DFT results

r2SCAN+U+rVV10 run on KCaCoCl5 [No. 15] finished: atomic volume = 28 A^3/atom
r2SCAN run on Ag2Au4Zn5 [No. 10] finished: Ag 4d orbital occupancy per atom = 9.9, centroid of the occupied Ag 4d PDOS (E_F = 0) = -5.02 eV, Au 5d orbital occupancy per atom = 9.8, centroid of the occupied Au 5d PDOS (E_F = 0) = -5.07 eV, Zn 3d orbital occupancy per atom = 10, centroid of the occupied Zn 3d PDOS (E_F = 0) = -7.83 eV